Computed values

Within DFT (PBEsol), Ba3HfTi2O9 (P4/mmm, no. 123) (P = 3 GPa) is found to have a CBM effective mass of 0.61 mₑ. Within rev-vdW-DF2, MgSnZn2O4 (Cm, no. 8) (uniaxially strained by +1.5% along [001]) is found to have a CBM effective mass of 0.24 mₑ. Ge3Si3N8 (Cc, no. 9) ((100) biaxial strain, ε = +1%) was studied in r²SCAN+D3(BJ)-ATM, where its CBM effective mass equals 0.36 mₑ. BaK2S2 (P-3m1, no. 164) was studied in WC, where its CBM effective mass equals 0.32 mₑ. Within PBE+D3(BJ), BiLuO3 (P3m1) is found to have a CBM effective mass of 0.41 mₑ. rock-salt CaSe (Fm-3m, no. 225) was studied in DFT-LDA, where its CBM effective mass equals 0.39 mₑ. Within r²SCAN+SOC, Pb2HfTiO6 (I4mm) (at 7.5 GPa) (remark: doubtful) is found to have a CBM effective mass of 0.32 mₑ. I-AuBr (I41/amd, no. 141) ((001) biaxial strain, ε = +3%) was studied in PBE+D3(BJ) (remark: doubtful), where its CBM effective mass equals 0.67 mₑ. CuP2 (P21/c, no. 14) ([010] axis strained by +2.4%, remaining dimensions unchanged) was studied in DFT (PBEsol), where its CBM effective mass equals 0.50 mₑ. Within DFT (PBE), TlPbI3 (Pm-3m, no. 221) (P = 2 GPa) is found to have a CBM effective mass of 0.14 mₑ. Within DFT (PBE), InAl2GaS6 (Cm, no. 8) is found to have a CBM effective mass of 0.63 mₑ. Within GLLB-SC, Ge4SSe3 (Pm, no. 6) is found to have a CBM effective mass of 0.27 mₑ.